Calculated properties

r2SCAN+U, at 0 K, by one route run on LiNbO3-type FeInO3 finished: spontaneous polarisation = 91.1 μC/cm²
r2SCAN, at 0 K, by one route run on Bi2MoO6 (Pca21) finished: spontaneous polarisation = 82.9 μC/cm²
r2SCAN+rVV10, at 0 K, by one route run on LiInSe2 (Pna21) finished: spontaneous polarisation = 51.9 μC/cm²
r2SCAN+U, at 0 K, by one route run on ordered W0.5Mo0.5O3 (R3) finished: spontaneous polarisation = 84.5 μC/cm²
r2SCAN+U, at 0 K, by one route run on molybdenum trioxide (Pc) finished: spontaneous polarisation = 61.9 μC/cm²
r2SCAN, at 0 K, by one route run on RbGeSbO5 (Pna21) finished: spontaneous polarisation = 10.6 μC/cm²
r2SCAN, at 0 K, by one route run on ordered Hf0.5Ti0.5O2 (P21) finished: spontaneous polarisation = 56.7 μC/cm²
r2SCAN+U, at 0 K, by one route run on LiNbO3-type FeScO3 finished: spontaneous polarisation = 101.4 μC/cm²